Calculated properties

| Crystal | System | Theory | Shortest interfacial Hf-P bond, adsorbate Hf to substrate P [Å] | Largest Hf-N bond length change upon adsorption [Å] | Largest C-N bond length change upon adsorption [Å] | Largest C-H bond length change upon adsorption [Å] |
|---|---|---|---|---|---|---|
| Hf(NMe2)4 adsorbed on InP(100)-(2×2), ending in P dimers with one H each | coverage 0.72 per nm², intact | r²SCAN+rVV10 | 2.99 | 0.041 | -0.013 | 0.011 |